1. monoclinic Ag2 Au3 Zn7 (space group P2/m, #10): r2SCAN optical dielectric constant (real part, 633 nm) -16, dielectric loss factor ε″ at 633 nm wavelength 26
2. orthorhombic Ag2 Mg3 Zn3 (space group Pmmm, #47): r2SCAN electronic density of states at the Fermi level N(E_F) 0.24 per eV per atom
3. BaAu2Al (space group P63/mmc): r2SCAN mean Ba Bader volume 29.0 Å^3, mean Au Bader volume 30.9 Å^3, mean Al Bader volume 12.3 Å^3
4. monoclinic Al1 Ga1 Pd2 (space group P2_1, #4): r2SCAN modulus of the aluminum nuclear quadrupole coupling e²Qq/h 6.74 MHz, highest ν_NQR(Al) 2.01 MHz
5. C6H10N2Na2O10S2Zn (space group P21/c): r²SCAN+rVV10 m*_DOS (electrons) 1.4 m_0, conduction band effective density of states N_c at 300 K 4.2e+19 cm⁻³, energy distance from the lowest conduction band to the next 0.11 eV, hole effective mass 11 m_0, density-of-states mass m_d* for holes 6.7 m_0, hole effective density of states (Nv) at 300 K 4.3e+20 cm⁻³
6. MoFeGaC (space group P-3m1): r2SCAN 4d-projected electron count per Mo site in the occupied bands 5.2, band center ε_4d − E_F of occupied Mo states -3.61 eV, 3d-projected electron count per Fe site in the occupied bands 6.7, band center ε_3d − E_F of occupied Fe states -2.85 eV, 4s-projected electron count per Ga site in the occupied bands 1.1, band center ε_4s − E_F of occupied Ga states -7.04 eV
7. monoclinic Te6 Ti1 Zr2 (space group C2/m, #12): r²SCAN+rVV10 main component V_zz of the EFG tensor at Zr -4.48 ×10²¹ V/m², electric field gradient asymmetry η at the zirconium nucleus 0.05, modulus of the zirconium nuclear quadrupole coupling e²Qq/h 19.1 MHz, highest ν_NQR(Zr) 5.71 MHz, main component V_zz of the EFG tensor at Ti -2.44 ×10²¹ V/m², electric field gradient asymmetry η at the titanium nucleus 0.08
8. orthorhombic Ga6 Rh5 (space group Immm, #71): r2SCAN mean net atomic charge of Rh from Bader analysis -0.73 e, mean net atomic charge of Ga from Bader analysis 0.61 e